Simulation summary

the reaction Pt(CH3)2(CO)2* → Pt(CH3)(CO)2* + CH3* on Si-terminated PtSi(011) (axes b < a < c) precovered with 5.7 Cl per nm² (lateral cell area: 1.58 nm²) was studied in optB88-vdW//rev-vdW-DF2 (remark: the same calculation in rev-vdW-DF2 missed its lab check on clean surfaces' barriers), where its energy of the transition state relative to the gas-phase reactant equals 1.31 eV.

The oxygen-hafnium pair (O$_\text{N}$–Hf$_\text{Al}$) in wurtzite AlN (P6$_3$mc, #186) (charge +1, spin 1/2, about C1 symmetry, nucleus: Al with 3 N at 1.89 to 1.90 Å and 1 O at 2.02 Å, 2.97 Å from the atom with the most spin) was studied in PBEsol on HSE06 geometries (remark: the isotropic part lacks core polarization), where its isotropic ²⁷Al hyperfine coupling a equals 98.6 MHz and its axial ²⁷Al hyperfine coupling b (A∥ = a + 2b) equals 12.8 MHz.

an isolated Sn atom dissolved in a-SiOC (9% C, no H) (q = +1, E$_F$ = E$_g$/2 above the VBM, average of the lowest-energy sites of all cells) was studied in r2SCAN (remark: not checked against measurements; the glass is a bond-switching model; the glass settled further in some cells), where its solution energy (against bulk Sn) equals 2.20 eV and its solution energy (against a free Sn atom) equals -0.93 eV.

Within r²SCAN+rVV10, a ferroelectric Pca2_1 Hf$_{0.5}$Zr$_{0.5}$O$_2$(001) film sandwiched between Mo(110) electrodes under short-circuit conditions (8 cation planes thick, ordered alloy, bcc Mo strained to fit the film, single domain, polarization counted from cubic fluorite, with Sn in place of all the outermost cations at its top interface, polarized toward the top interface) (remark: not checked against measurements; an interface reacted) is found to have an out-of-plane polarization in the film's middle as a share of the bulk's of 102 %.

An O atom (bonded to 4 In; 3.43 Å from the defect) at interstitial H (charge +1; as a hydroxyl; nearest metals In at 2.4 Å, In at 2.6 Å, Zn at 2.8 Å, In at 2.8 Å and In at 2.8 Å) in amorphous In-Zn oxide (In:Zn = 5:1) was studied in HSE06 on r²SCAN geometries (remark: such values missed their lab check; a learned potential made the glass), where its quadrupole coupling C_Q of ¹⁷O equals 3.68 MHz.

a single Pt adatom on monolayer MoTe2 (unreacted with the surface) was studied in rev-vdW-DF2 (remark: the same calculation in r2SCAN+rVV10 missed its lab check; the program warned about an electronic state), where its binding energy against the free atom (positive if bound) equals 3.51 eV.

Within PW6B95-D3(BJ)//ωB97X-D3(BJ), an intermediate structure in the gas-phase conversion of Pt(CH$_3$)$_2$ and SiHCl$_3$ into PtH(SiCl$_3$)(CH$_3$)$_2$ by oxidative addition (singlet, with both the reactant and the product bonds) (remark: not checked against measurements) is found to have an enthalpy at 298 K relative to the separated reactants of -98.3 kJ/mol.

An ordered monolayer of the silanetriol C6H8O3Si (O-H* + R-Si(OH)3 → O-Si(OH)2R* + H2O, R = phenyl) on hydroxylated rutile SnO2(110), with 4.7 terminal OH and 4.7 bridging OH per nm² (3.11 molecules per nm², 2 per cell) was studied in BEEF-vdW on rev-vdW-DF2 geometries (remark: not checked against measurements; sensitive to the slab's thickness; the silanes aren't cross-linked; includes a rearrangement of the surface), where its reaction energy per molecule (from the uncoated surface and the gas, negative if favourable) equals -0.32 eV.

an extra Au atom in amorphous Si2N2O (mean over cells' lowest sites) was studied in r²SCAN+rVV10 on r²SCAN geometries (remark: not checked against measurements; a learned potential made the glass), where its transition level above valence band (+1/-1) equals 1.33 eV.

The reaction Si-O + CH3OH → Si-OCH3 + H-O of one molecule with one Si-O bond in BPSG (Si$_{28}$B$_6$P$_4$O$_{75}$ model, Si:B:P = 14:3:2) (for a single site chosen for its low-energy transition state, bond length 1.63 Å, the Si under attack bound to 4 O and the departing O to 1 P and 1 Si at 151° to that bond) was studied in r²SCAN+rVV10 (remark: the glass is a bond-switching model; rough, as the saddle's unstable mode wasn't resolved), where its zero-point correction to the transition-state energy (relative to the free gas and the empty glass) equals 0.04 eV.

An O atom (bonded to 2 In, 1 Ga and 1 Zn; 3.50 Å from the defect) at interstitial H (charge +1; as a hydroxyl; nearest metals Ga at 2.4 Å, In at 2.6 Å, Ga at 2.6 Å, In at 2.9 Å and In at 2.9 Å) in amorphous multicomponent oxide with In, Ga and Zn cations in a mole ratio of 3:1:1 was studied in LAK on r²SCAN geometries (remark: such values missed their lab check; a learned potential made the glass), where its quadrupole coupling C_Q of ¹⁷O equals 3.00 MHz.

Within r²SCAN on HSE06 geometries, B on Ga's site next to P on N's site in wurtzite GaN (P63mc) (charge +1, spin 1/2, about Cs symmetry, nucleus: Ga with 3 N at 1.92 to 1.93 Å and 1 P at 2.26 Å, 2.26 Å from the atom with the most spin) (remark: this charge is never the stable one; the isotropic part lacks core polarization; in a test radical the isotropic part was over 25% off the all-electron value) is found to have an isotropic ⁶⁹Ga hyperfine coupling a of -42.3 MHz and an axial ⁶⁹Ga hyperfine coupling b (A∥ = a + 2b) of 2.21 MHz.

The band of the symmetric Si-C stretch of CH3 bonded to Si (mixed with the symmetric Si-O stretch of O bonded to two Si; one mode per cell) at the reacting site before the step O-SiMe3* + AlMe3 → O-AlMe2* + SiMe4 (earlier: SiMe3(NMe2) binds at O-H and loses NMe2 as HNMe2) on SiO$_2$(101) (α-cristobalite, 4.9 single silanols/nm²) (A$_{cell}$ = 1.6 nm²) was studied in PBEsol, where its mean length of the stretching bonds equals 1.864 Å.

The fluorine-niobium pair (F$_\text{i}$–Nb$_\text{Zr}$) in m-ZrO$_2$ (charge +1, spin 1/2, about C1 symmetry, nucleus: Zr with 7 O at 2.07 to 2.26 Å, 2.2 Å from the atom with the most spin) was studied in HSE06 (remark: a lower, rearranged state exists; the isotropic part is numerically unsure by about 3 MHz; the isotropic part lacks core polarization), where its isotropic ⁹¹Zr hyperfine coupling a equals 9.20 MHz.

Within HSE06 ΔSCF on r²SCAN+rVV10 geometries, a surface In atom (bonded to 5 O; 3.8 Å below the adsorbate-free surface's top heavy atom) beside the adsorbed product of the step O-H* + O-AlCl2* → (O)2AlCl* + HCl (earlier: AlCl3 monomer binds at O-H and loses Cl as HCl) on amorphous InGaZnO4 with 6.9 OH per nm² (coverage 0.86 per nm²) (remark: its lab check passed, but had no case like this; one small patch, and a learned potential made the glass; the surface is metastable, as it has a lower form; its calibration, in a metal, may not carry over; the product may have lower forms) is found to have a core-level In 3d5/2 binding energy (from the vacuum level of the adsorbate-free surface, calibrated to one measured line) of 449.27 eV.

An O atom (bonded to 4 Al at 1.75 to 2.23 Å; 2.5 Å from the defect's centre; 3.3 Å into the amorphous Al2O3 from the interface) at interstitial O (charge -2; 1.8 Å into the amorphous Al2O3 from the interface) in a stack of all-amorphous Al$_2$O$_3$-on-InGaZnO$_4$ stack was studied in PBEsol ΔSCF on HSE06 geometries (remark: atoms' shifts narrowly missed their lab check; one small model of the interface; includes a wider rearrangement of the stack; atoms move off their sites), where its core-level O 1s binding-energy shift (relative to the same atom without the defect) equals -0.31 eV, its initial-state part of the O 1s shift (relative to the same atom without the defect) equals -0.55 eV and its final-state (screening) part of the O 1s shift (relative to the same atom without the defect) equals 0.24 eV.

The reaction Pb(py)* + pyridine(g) → Pb(py)2* (py = pyridine) at a top Pb atom (originally bonded to 7 F) on β-PbF2(111) (1.35 nm² cell) was studied in HSE06-D3(BJ)//r²SCAN+rVV10 (remark: not checked against measurements; a state may be metastable; crowded by its periodic images), where its reaction energy of the ligand's uptake equals -0.48 eV.

Within HSE06, an N vacancy with added H near the interface of pseudomorphic Al0.25Ga0.75N on GaN(0001) (1.0 Å into the Al0.25Ga0.75N from interface 1, the Ga face, (0001), of GaN against Al0.25Ga0.75N) (remark: one site in one model; a metastable level; the passivant doesn't stay bonded at the defect; this method missed its lab check) is found to have a transition level above valence band of GaN (+2/+1) of 2.57 eV.

Within r²SCAN+rVV10//rev-vdW-DF2, bond cleavage in adsorbed MoO$_2$I$_2$ yielding MoOI$_2$* + O* on the Mo/Si termination of tetragonal MoSi$_2$(110) (remark: the same calculation in rev-vdW-DF2 missed its lab check; it probably has a faster way to split; no saddle, as the path falls straight to the products; the top lies below the separated reactants or products) is found to have an energy of the proposed path's top above the adsorbed reactant of -0.13 eV and an energy of the proposed path's top relative to the gas-phase reactant of -4.74 eV.

I-precovered Mo(321) (6.3 I per nm²) with adsorbed BH$_2$ (lateral cell area: 1.11 nm²) was studied in rev-vdW-DF2 (remark: this method missed its lab check on clean surfaces), where its formation energy (against BH3(g) and H2(g)) equals -2.18 eV and its change in adsorption energy from the clean surface (positive if weaker) equals 0.57 eV.

Within LAK on r²SCAN geometries, InAs (space group F-43m) doped with Sn to 1.1×10²¹ cm⁻³ (6.25% substitution of As) (neutral dopants in a periodic supercell, lattice constants fixed at the undoped r2SCAN+rVV10 values, without SOC) (remark: not checked against measurements) is found to have a Fermi level below the valence band edge (undoped host with as many holes in jellium) of 0.271 eV.

Within r²SCAN+rVV10, a short-circuited RuAl(110)/Hf$_{0.5}$Zr$_{0.5}$O$_2$(001)/RuAl(110) capacitor with a ferroelectric Pca2_1 film (8 cation planes thick, ordered alloy, CsCl-type RuAl strained to fit the film, abrupt single-domain model, polarization counted from cubic fluorite, with 1/2 O added and 1/2 H added for each outermost cation at its top interface, polarized away from the top interface, at the interface that the polarization points away from) (remark: not checked against measurements) is found to have a greatest height of the film's O beyond its outermost cations of 1.77 Å.

the reaction Ru(C2H5)Cp(CO)* → Ru(C2H5)(Cp)* + CO* on Ru(10-15) was studied in harmonic transition-state theory on r²SCAN+rVV10//rev-vdW-DF2 (remark: the same calculation in rev-vdW-DF2 missed its lab check on barriers; an adsorbate's ring lies on the surface, and has nearly left its metal), where its log10 of the forward rate constant in s⁻¹ (200 °C) equals 11.7, its log10 of the forward rate constant in s⁻¹ (300 °C) equals 11.9, its log10 of the forward rate constant in s⁻¹ (400 °C) equals 12.1 and its log10 of the backward rate constant in s⁻¹ (300 °C, per site at unit coverages) equals 9.9.

An In atom (with a share of the trapped electrons; neighbours O at 2.12, 2.14, 2.17, 2.23 and 2.24 Å; nearest metal In at 2.95 Å; 2.17 Å from the defect) at an O vacancy with one H 2.6 Å away (charge -1; as H on metal; the missing O was bonded to 3 In; the metals nearest to the vacant site are In at 1.6 Å, In at 2.2 Å, In at 2.5 Å, In at 2.8 Å and Ga at 3.0 Å) in amorphous In-Ga oxide (In:Ga = 3:1) was studied in LAK on r²SCAN geometries (remark: such values missed their lab check, which had only other elements; a learned potential made the glass; it may ionize in a larger cell; metals trap two of the electrons, and in HSE06 such forms are almost never as stable as charge +1), where its quadrupole coupling C_Q of ¹¹⁵In equals -77 MHz and its field-gradient asymmetry η equals 0.65.

an additional silver atom in an a-C:H matrix with 36 atomic percent hydrogen (+1 charge state, average over supercells) was studied in r2SCAN (remark: the glass is a bond-switching model), where its Bader charge of Ag (at the transition state of migration) equals 0.57 e, its net spin moment (at the transition state of migration) equals 0.0 μB, its distance from Ag to its nearest atom (at the transition state of migration) equals 2.08 Å and its strain energy of the glass (at the transition state of migration) equals 0.15 eV.

N on O's site next to Y on Ti's site in anatase TiO2 (I41/amd) (in its lowest form at each charge) was studied in HSE06 (remark: an unsure charge correction; the supercell may bias an open shell's anisotropy; not checked against measurements), where its change in formation energy at a hydrostatic volume change of +1.5% (charge +1, Fermi level at the valence band top) equals -406 meV, its change in formation energy at +2% biaxial strain in the (001) plane (charge +1, Fermi level at the valence band top) equals -323 meV and its change in formation energy at +1% strain under uniaxial stress along [100] in the most favourable orientation (charge +1, Fermi level at the valence band top) equals -85 meV.

Within rev-vdW-DF2, dissociation of adsorbed SiH$_4$ into adsorbed SiH$_3$ and adsorbed H on Si-terminated MnP-type RhSi(011) (axes b < a < c) precovered with 12.6 Si atoms/nm² (lateral cell area: 1.58 nm²) (remark: this method missed its lab check on clean surfaces' barriers; the search may have missed a lower arrangement of the layer; it binds differently on the clean surface) is found to have an energy of the transition state less that on the clean surface, both relative to the gas of 0.47 eV.

An In atom (neighbours O at 2.14, 2.16, 2.20, 2.23 and 2.25 Å; H at 1.90 Å; nearest metal Zn at 3.00 Å; 1.9 Å from the defect) at an O vacancy holding one H (charge +1; as H on metal; the missing O was bonded to 2 In and 2 Zn; nearest metals Zn at 1.9 Å, In at 2.0 Å, Zn at 2.3 Å, In at 2.4 Å and Zn at 3.3 Å) in non-crystalline In-Zn oxide of metal composition In:Zn = 1:2 was studied in LAK ΔSCF on r²SCAN geometries (remark: not checked against measurements; a learned potential made the glass; without the cell's charged background, about 0.2 eV higher per unit of positive charge), where its core-level In 3d binding-energy shift (relative to its element's mean in the defect-free film) equals -0.38 eV.

Vacancy-mediated migration of osmium in Mo$_3$Si (Pm$\bar{3}$n, #223) (substitutional on the Mo site, paired with a Mo vacancy, chemical potentials limited by the elemental phases or spontaneous vacancy formation, competing compounds neglected) was studied in RPBE on r²SCAN geometries (remark: the same calculation in r2SCAN missed its lab check; an upper bound; diffusion in real samples may be far faster), where its activation energy of diffusion with equilibrium vacancies (Mo-rich) equals 4.36 eV and its activation energy of diffusion with equilibrium vacancies (Si-rich) equals 3.95 eV.

Within HSE06 on r²SCAN+rVV10 geometries, P42/nmc tetragonal Hf$_{0.75}$Zr$_{0.25}$O$_2$, Ca on 6.25% of cation sites, compensating O vacancies on 3.12% of O sites (cell and ions relaxed to zero stress, single Hf$_{23}$Zr$_7$Ca$_2$O$_{62}$ SQS cell) (remark: not checked against measurements; the tetragonal cell is distorted, and is tetragonal only on average) is found to have a calculated band gap (counting any defect levels) of 5.7 eV.

Within r²SCAN with semicore states, an In atom (bonded to 5 O at 2.05 to 2.16 Å) in amorphous form of In$_2$O$_3$ (quenched sample no. 6, free of defects) (remark: such values missed their lab check, which had only other elements; a learned potential made the glass) is found to have a quadrupole coupling C_Q of ¹¹⁵In of -142 MHz.

Within CCSD(T)//ωB97X-D3(BJ), the gas-phase ion-pair formation e⁻ + PMe2(SiMe3) → PMe2⁻ + SiMe3⁺ + e⁻ (remark: not checked against measurements) is found to have a thermochemical threshold energy at 0 K of 8.72 eV.